Simulation summary

At the HSE level, In3GaN3Sb (space group Pmm2) shows a formation energy of 0.16 eV/atom.

At the optPBE-vdW level, HfTa2S5Se (space group P3m1) shows a formation energy of -1.28 eV/atom.

At the r2SCAN+rVV10 level, TiSc2B6 (space group P6/mmm, no. 191) shows a formation energy of -0.97 eV/atom.

At the AM05 level, GaInBP3 (space group P3m1, no. 156) shows a formation energy of -0.02 eV/atom.

At the rMS-RPBEl level, Pd3PtSn4 (space group Pm) shows a formation energy of -0.59 eV/atom.

According to rev-vdW-DF2, Ag2Ir2Ca3BaN2 (space group Fmmm, no. 69) (remark: doubtful: it includes the strain energy of another functional's geometry) has a formation energy of -0.58 eV/atom.

According to GGA-PBEsol, SnIrF6 (space group R-3) has a formation energy of -1.76 eV/atom.

According to PET-MAD-S 1.6+D3(BJ) (machine-learned potential), Ca3SeC3 (space group Cmmm, no. 65) has a formation energy of -0.77 eV/atom.

According to PET-MAD-S 1.6 (machine-learned potential), ZnCu2GeSe3Te (space group Cm, no. 8) has a formation energy of -0.38 eV/atom.

At the r2SCAN+SOC level, AlGa2CuSc3Ge2 (space group Amm2, no. 38) shows a formation energy of -0.67 eV/atom.

At the HSE level, ordered Ta0.4Nb0.6 (space group Fmmm, no. 69) shows a formation energy of 0.00 eV/atom.

At the BEEF-vdW level, CuPd2Hf (space group P4/mmm, no. 123) shows a formation energy of -0.46 eV/atom.

At the r2SCAN+D3(BJ) level, YLaO2H2 (space group P-4m2, no. 115) (2/2 SL) shows a formation energy of -2.47 eV/atom.

According to MS2, GaLiAg2F6 (space group Fm-3m, no. 225) (remark: doubtful: it includes the strain energy of another functional's geometry) has a formation energy of -1.91 eV/atom.

According to SCAN, RhLiRb2Br6 (space group P-3m1, no. 164) (remark: doubtful: it includes the strain energy of another functional's geometry) has a formation energy of -1.52 eV/atom.

At the GGA-PBEsol level, Ni5PtB6 (space group Cm) shows a formation energy of -0.14 eV/atom.

At the LDA level, GaIn5P6 (space group C222, no. 21) (remark: doubtful: it includes the strain energy of another functional's geometry) shows a formation energy of -0.24 eV/atom.

At the GGA-PBEsol level, ZnNaCsO2 (space group C2/c, no. 15) shows a formation energy of -1.37 eV/atom.

At the RPA@r2SCAN level, Fe2RuOsP8 (space group C2/m, no. 12) shows a formation energy of -0.53 eV/atom.

At the PET-OMat-S (machine-learned potential) level, ReW2 (space group Cmmm, no. 65) shows a formation energy of 0.06 eV/atom.

At the N12 level, Bi2Sn2Te2S3 (space group Cm, no. 8) shows a formation energy of -0.24 eV/atom.

According to PET-OMAD-S (machine-learned potential), VTiC (space group Cm, no. 8) has a formation energy of -0.62 eV/atom.

At the MACE-MPA-0 (machine-learned potential) level, Zn3BeSTe3 (space group R3m, no. 160) shows a formation energy of -0.50 eV/atom.

At the r2SCAN+rVV10 level, Al6AsN5 (space group P31m, no. 157) shows a formation energy of -1.32 eV/atom.

At the vdW-DF-cx level, Pt3TeS2Se3 (space group Cm, no. 8) (remark: doubtful: it includes the strain energy of another functional's geometry) shows a formation energy of -0.40 eV/atom.

According to RPA@r2SCAN, SnInSb2 (space group Cmmm, no. 65) (remark: doubtful: it includes the strain energy of another functional's geometry) has a formation energy of 0.04 eV/atom.

According to PBEsol+D3(BJ), mercuric telluride (space group P42/mnm, no. 136) has a formation energy of 0.05 eV/atom. Experiment gives HgTe (F-43m) a formation enthalpy of -7.6 kcal/mol (298 K).

At the r2SCAN+SOC level, In2Al3AsBi4 (space group R3m, no. 160) shows a formation energy of -0.04 eV/atom.

According to optB86b-vdW, Mg2Pb3S5 (space group R-3m) has a formation energy of -1.01 eV/atom.

According to PET-OMAD-S (machine-learned potential), ordered W0.5Mo0.5Ru (space group P4/mmm, no. 123) has a formation energy of 0.06 eV/atom.

At the GGA-PBEsol level, ZnRh2TiLa (space group I-4m2, no. 119) shows a formation energy of -0.59 eV/atom.

According to HSE, Cs4Au2HCl (space group P2/m) has a formation energy of -0.68 eV/atom.